Calculated properties

DD-r2SCAN gives a Sb_N center in β-N4Si3 (N site, CN = 3 (Si), d_avg = 1.74 Å, M = 0 μB (q = +2), 1 μB (q = +1), metastable at q = +2) (remark: it has rearranged away from the named sites; one charge is never the lowest (negative U); such barriers missed their lab check, and real ones can be far lower) a ΔE_b for e⁻ capture (Marcus), initial charge state +2 of 2.09 eV, a hole capture barrier E_b (classical, CCD, initial charge state q = +1) of 0.27 eV and a hole capture barrier from Marcus theory (initial charge state +1) of 0.23 eV.
DD-PBE0 on HSE06 geometries predicts that a C_N center in BN in #216 (charge 0, spin 1/2, about C3v symmetry, nucleus: B with 3 N at 1.53 to 1.54 Å and 1 C at 1.74 Å, 1.74 Å from the atom with the most spin) has an a_iso(¹¹B) of 29.9 MHz, a ¹¹B anisotropic hyperfine constant b (A∥ = a + 2b) of 17.5 MHz, a C_Q(¹¹B) of 1.23 MHz and a Voronoi atomic spin population ρ of 0.160 electrons.
r2SCAN ΔSCF on r2SCAN+rVV10 geometries predicts that a surface Y atom (bonded to 5 O; 1.1 Å below the surface's top heavy atom; one of 3 alike) of fluorinated bixbyite Y2O3(111), with 3.1 bridging F per nm² (remark: its lab check passed, but had no case like this; its calibration, in a metal, may not carry over; less sure for a transition metal in a compound) has an Y 3d5/2 binding energy (referenced to the vacuum level, calibrated to one measured line) of 160.96 eV.
r2SCAN predicts that an O atom (neighbours Ga at 1.97 Å (which has 5 O), Zn at 2.01 Å (4 O), Zn at 2.09 Å (4 O), In at 2.25 Å (5 O); 2.48 Å from the defect) at an O vacancy holding one H (charge +1; as H on metal; the missing O was bonded to 1 In, 1 Ga and 2 Zn; nearest metals Zn at 1.7 Å, Zn at 1.8 Å, Ga at 2.1 Å, In at 3.0 Å and Zn at 3.2 Å) in InGaZnO4 (amorphous, quench rate = 3 K/ps) (remark: such values missed their lab check; a learned potential made the glass; includes a lasting rearrangement of the glass) has a ¹⁷O quadrupole coupling constant (C_Q) of -3.38 MHz and an EFG asymmetry parameter η of 0.86.
HSE06 on r2SCAN geometries predicts that a Ga atom (with a share of the trapped electrons; neighbours O at 1.82, 2.00 and 2.01 Å; H at 2.18 Å; nearest metal Ga at 2.46 Å; 1.61 Å from the defect) at an O vacancy holding one H (charge -1; as H on metal; the missing O was bonded to 2 Ga and 1 Zn; nearest metals Ga at 1.6 Å, Ga at 1.7 Å, Zn at 2.1 Å, Zn at 2.6 Å and Zn at 3.5 Å) in non-crystalline Ga-Zn oxide of metal composition Ga:Zn = 1:2 (remark: such values missed their lab check; a learned potential made the glass; metals trap two of the electrons, and in HSE06 such forms are almost never as stable as charge +1) has a C_Q(⁷¹Ga) of -34.1 MHz and an EFG asymmetry parameter η of 0.73.
r2SCAN+rVV10 predicts that AlMe3 adsorbed on bare Ru(10-10) (coverage 1.09 per nm², reacted: split into AlCH3 (on Ru) and 2 × CH3 (on Ru), 2 Al-C bonds opened) (remark: this method missed its lab check; counts from the monomer, though the vapour can be largely dimers; other products may be lower) has an energy of reactive adsorption from the gas phase, negative for exothermic adsorption of -3.94 eV.
PBE0-D3(BJ)//ωB97X-D3(BJ) predicts that the reaction SiF2ClI(g) + e⁻ → SiF2I⁺(g) + Cl⁻(g) + e⁻ (remark: not checked against measurements) has a reaction threshold energy from thermochemistry at 0 K of 9.37 eV.
HSE06 on r2SCAN+rVV10 geometries gives the rock-salt phase of Al0.67Sc0.33N containing 18.8 at.% Zn (cation basis) with a compensating N-site vacancy fraction of 6.25% (cell and ions relaxed to zero stress, single Al23Sc16Zn9N45 SQS cell) (remark: the same calculation in r2SCAN+rVV10 missed its lab check) a total energy relative to the wurtzite structure of 73.3 meV per formula unit.
r2SCAN+rVV10 with spin–orbit coupling predicts that C_In defect in a free-standing InSe monolayer (remark: such values missed their lab check) has a transition level ε(+1/0) measured from the VBM of 0.96 eV, a transition level ε(+1/0) measured down from the CBM of 1.08 eV, a (+1/0) charge transition level relative to the vacuum level of -5.28 eV, a transition level ε(0/−1) measured from the VBM of 1.72 eV, a transition level ε(0/−1) measured down from the CBM of 0.32 eV and a (0/-1) charge transition level relative to the vacuum level of -4.52 eV.
r2SCAN predicts that interstitial Mo in W2C in P-31m has a Mo Bader charge of 0.57 e, a Mo magnetic moment of 0.0 μB, a relaxation volume ΔV_rel of 16.1 Å3, a shortest Mo-C interatomic distance of 2.18 Å and a shortest Mo-W interatomic distance of 2.37 Å.
r2SCAN+rVV10 gives (Li, V)-codoped w-AlN with Li on 4.17% and V on 4.17% of cation sites (cell and ions relaxed to zero stress, single Al44Li2V2N48 SQS cell) a c-axis longitudinal speed of sound under open-circuit conditions of 10.61 km s⁻¹.
ωB97M(2) with measured sublimation enthalpies gives the reaction Ir(acac)3(g) + 45/4 O2(g) → Ir(s) + 9 CO2(g) + 6 CO(g) + 6 H2(g) + 9/2 H2O(g) (acac: acetylacetonate) (remark: the same calculation in ωB97M-V missed its lab check) a ΔH_r at 298 K of -42.21 eV.
r2SCAN+rVV10 predicts that an unsupported (100) nanosheet of 5 cation layers taken from cubic rock-salt AlN (Fm-3m) (adsorbate-free) (remark: not checked against measurements) has an effective coordination number (ECN) in cation layer 1 from the surface, top and bottom averaged of 5.0, an effective coordination number (ECN) in cation layer 2 from the surface, top and bottom averaged of 6.0 and an effective coordination number (ECN) in cation layer 3 from the surface, top and bottom averaged of 6.0.
r2SCAN with half a core hole gives an O atom (neighbours Zn at 2.01 Å (which has 4 O), In at 2.15 Å (5 O), In at 2.16 Å (6 O), Zn at 2.18 Å (5 O)) in amorphous 1:1:4 indium-gallium-zinc oxide (defect-free quenched configuration #2, spectral broadening 1 eV, measured ZnO peak used as the energy calibration standard) (remark: such values missed their lab check; a learned potential made the glass) a X-ray absorption onset E_onset at the O K edge (0.25 Mb criterion) of 531.02 eV, a centroid energy of the O K-edge absorption spectrum between 528 and 548 eV of 538.42 eV, an O K-edge XAS peak position (1st of 3 peaks) of 533.0 eV, a hν at the 2nd of 3 O K-edge absorption maxima of 537.7 eV and an O K-edge absorption peak energy (3rd of 3 peaks) of 540.2 eV.
r2SCAN+rVV10 predicts that a self-standing TiO2(100) film of 5 cationic layers derived from the bulk brookite structure (pristine surface, indexed using lattice parameters 9.2, 5.4 and 5.1 Å) (remark: not checked against measurements) has a mean cation q_Bader (cation layer 1 from the higher-E_vac face) of 2.23 e, a mean cation q_Bader (cation layer 2 from the higher-E_vac face) of 2.35 e, a mean cation q_Bader (cation layer 3 from the higher-E_vac face) of 2.35 e, a mean cation q_Bader (cation layer 4 from the higher-E_vac face) of 2.35 e and a mean cation q_Bader (cation layer 5 from the higher-E_vac face) of 2.24 e.
scalar-relativistic LDA gives the W–Re pair (neutral atoms, isolated) (lowest-energy electronic solution found, head-on encounter, energy as E_CM) (remark: not checked against measurements; lacks spin-orbit coupling, which matters here) a minimum approach distance at an energy of 1 eV of 1.626 Å, a minimum approach distance at an energy of 3 eV of 1.593 Å, a minimum approach distance at an energy of 10 eV of 1.512 Å, a minimum approach distance at an energy of 30 eV of 1.381 Å and a minimum approach distance at an energy of 100 eV of 1.182 Å.
harmonic transition-state theory on RPBE//rev-vdW-DF2 predicts that cleavage of fluorine from surface-bound SiF4, with SiF3 and F both staying adsorbed, on tetragonal MoSi2(112) terminated by silicon (remark: DFT didn't follow the whole path) has a log10 k_fwd (s⁻¹) at 200 °C of -0.5, a log10 k_fwd (s⁻¹) at 300 °C of 1.6, a log10 k_fwd (s⁻¹) at 400 °C of 3.1, a log10 k_b (s⁻¹ per site, unit coverages) at 300 °C of -6.1 and a log10 of the reaction probability per incident gas molecule at 300 °C of -14.2.
r2SCAN+rVV10 gives zinc blende Al0.75Sc0.25N with Be on 4.17% of the cation sites and O on 4.17% of the anion sites (stress-free, one quasi-random Al34Sc12Be2N46O2 cell) (remark: not checked against measurements) an a lattice parameter of 4.478 Å.
optB88-vdW//rev-vdW-DF2 gives cyclo-CH2CH2CH2CH2CH2CH2CH2CH adsorbed on the Al/Ir-terminated IrAl(110) surface (remark: the same calculation in rev-vdW-DF2 missed its lab check) a formation energy referenced to gas-phase CH4 and H2 of 5.37 eV.
harmonic transition-state theory on r2SCAN+rVV10//rev-vdW-DF2 predicts that the decomposition of surface-bound SiCl2CH3 to surface-bound CH3 and SiCl2 on silicon-terminated tetragonal WSi2(112) (remark: the same calculation in rev-vdW-DF2 missed its lab check on barriers; only an estimate, as no saddle converged) has a log10 k_fwd (s⁻¹) at 200 °C of 1.3, a log10 k_fwd (s⁻¹) at 300 °C of 3.2, a log10 k_fwd (s⁻¹) at 400 °C of 4.5 and a log10 k_b (s⁻¹ per site, unit coverages) at 300 °C of 0.6.
optB88-vdW//rev-vdW-DF2 predicts that SiH4 on the Si-terminated (111) facet of TiSi2 (C54 structure) after preadsorption of 4.4 CH3CH(CH3)O per nm² (in-plane cell area 1.36 nm²) (remark: the same calculation in rev-vdW-DF2 missed its lab check on clean surfaces; the surface itself rearranges; the layer rearranges into a lower form than its reference; an adsorbed state may be short-lived; it may split as it lands; the search may have missed a lower arrangement of the layer) has an energy of adsorption (negative = exothermic) of -0.22 eV.
r2SCAN ΔSCF on r2SCAN+rVV10 geometries gives a surface Ti atom (bonded to 5 N, and to N of the adsorbate; level with the adsorbate-free surface's top heavy atom; one of 2 alike) beside the adsorbed product of the step HfCp(NMe2)3 → Hf(C5H5)(NMe2)2* + NMe2* on clean (100)-oriented TiN surface (surface coverage 0.86 nm⁻²) (remark: its lab check passed, but had no case like this; the program warned about the relaxation's electronic state; its calibration, in a metal, may not carry over; the product may have lower forms) a Ti 2p3/2 core-electron binding energy (CEBE) from E_F on a scale anchored to one measured line of 454.73 eV.
ωB97X-D3(BJ) gives the gas-phase ligand exchange SiCl(CH3)3 + AlH3 → SiHCl(CH3)2 + AlH2(CH3) a length of the newly formed Si–H bond in the first product of 1.48 Å, a MBO of the newly formed Si–H bond in product 1 of 0.95, a net atomic charge of Si in the first product by Hirshfeld partitioning of 0.37 e, a d(Al–C) of the new bond in the second product of 1.95 Å, an Al-C Mayer BO (bond formed, product 2) of 1.07 and a Hirshfeld charge of the aluminum atom in the second product of 0.52 e.
PBE0-D3(BJ)/SMD//B3LYP-D4 predicts that Ge–Ge bond rupture on HF2⁻ attack in aqueous medium (germanium represented by the cluster GeH(OH)2–GeH3) (3 added explicit waters, c(etchant) = 1 mol/L, along the associative path) (remark: this method missed its lab check; the change with temperature is unreliable; ωB97M-V's barriers for Ge and SiGe are far above those from measured etch rates) has a decadic logarithm of the Eyring–Polanyi rate per bond in s⁻¹ at 80 °C with etchant at 1 mol dm⁻³ of -6.7.